Simulation summary

When Zr3S3SeTe2 (Cm) is calculated with HISS, the theoretical VBM–CBM gap is 1.09 eV. When unstrained ZnSnSb2 (chalcopyrite, I-42d) is measured, the band gap is 0.4 eV (298 K). When chalcopyrite-type zinc tin antimonide (+2.4% (001) biaxial strain) is calculated with LDA, the theoretical VBM–CBM gap is 0.00 eV.